First-principles data

[HSE06] Zn3Mo2O9 in No. 11, P replacing O (PO) (site 5 of 7), site fraction 1/36: substitution energy = 5.24 eV
[AM05] La2Pt3PdSn2 (11-20) in No. 156, thickness t = 4.6 Å: electron work function = 2.88 eV
[mTASK] HfTiGe2O8 in No. 47, N replacing O (NO) (next to 2 Ge and 1 Ti), site fraction 1/32: total magnetization of the cell = 1 μB, highest spin moment of any atom = 0.705 μB
[PBEsol] Zr2Ir3Ni3 in No. 47: formation energy = -0.58 eV atom⁻¹
[GAM] Ti2GeN in No. 166, neutral Ti vacancy (VTi), 28 atoms per supercell: electronic DOS in a window of about ±0.4 eV centered on the Fermi energy = 0.626 states/eV per atom
[rVV10] trigonal GST-427, Cl replacing Te (ClTe) (site 4 of 4), site fraction 1/28 (remark: doubtful): substitution energy = -0.62 eV
[mTASK] Bi2O2BrI in P4mm: hole effective mass (harmonic mean over directions) = 0.703 m_e
[PBEsol] TiV2NiSi2 in R-3m: minimum optical phonon frequency ω_min at the Γ point (imaginary modes negative) = 153.8 cm-1